First-principles data

When Mn2OsSi [Pmmm] (+2.4% biaxial strain in the (100) plane, other dimensions held) is calculated with OFR2 (remark: doubtful), the density of states within about 0.2 eV of the Fermi level is 0.425 states/eV per atom, the mean Fermi velocity is 2.984 10⁵ m/s, the spin polarisation near the Fermi level is 95.95 %, the largest spin moment on one atom is 3.014 μB, the energy relative to the unstrained cell is 22.42 meV/atom and the mean in-plane stress, positive in tension is 12.07 GPa.
When SrPd7 [Fm-3m] is calculated with r2SCAN, the density of states within about 0.2 eV of the Fermi level is 1.320 states/eV per atom.
We ran HSE06 on ZrAl2Ga [I4/mmm] and found that its density of states within about 0.2 eV of the Fermi level is 0.238 states/eV per atom and its mean Fermi velocity is 8.648 10⁵ m/s.
We ran mBEEF on Sr2Li3Al4Si [P-4m2] and found that its density of states within about 0.2 eV of the Fermi level is 0.377 states/eV per atom.
When Ba2Pd3 [Immm] (on the lattice of Sr2Pd3) is calculated with PBEsol, the density of states within about 0.2 eV of the Fermi level is 0.291 states/eV per atom.
When VSe [P-6m2] (on the lattice of TiSe) is calculated with r2SCAN+rVV10, the density of states within about 0.2 eV of the Fermi level is 1.012 states/eV per atom and the mean Fermi velocity is 2.673 10⁵ m/s.
When HfZrRu2Sb2 [P-4m2] (+1.2% strain applied along the [110] axis) is calculated with r2SCAN, the density of states within about 0.2 eV of the Fermi level is 1.251 states/eV per atom, the energy relative to the unstrained cell is 1.476 meV/atom and the uniaxial stress, positive in tension is 1.832 GPa.
We ran HSE06 on BaMg2Au [R3m] and found that its density of states within about 0.2 eV of the Fermi level is 0.531 states/eV per atom and its mean Fermi velocity is 5.883 10⁵ m/s.
We ran LDA on VCr7 [I4/mmm] and found that its density of states within about 0.2 eV of the Fermi level is 0.622 states/eV per atom.
When zirconium diantimonide [P4/nmm] is calculated with MS1, the density of states within about 0.2 eV of the Fermi level is 0.403 states/eV per atom.
We ran HSE06 on C40 vanadium disilicide ((11-20) in-plane biaxial strain of -1%) and found that its density of states within about 0.2 eV of the Fermi level is 0.363 states/eV per atom, its energy relative to the unstrained cell is 4.096 meV/atom and its mean in-plane stress, positive in tension is -5.448 GPa.
When ZrTaNb [P3m1] is calculated with PBEsol, the density of states within about 0.2 eV of the Fermi level is 1.401 states/eV per atom, the mean Fermi velocity is 2.879 10⁵ m/s, the shear modulus (Hill average) is 36.79 GPa, the Young's modulus (Hill average) is 102.1 GPa, the elastic constant C11 is 197.3 GPa and the elastic constant C12 is 147.3 GPa.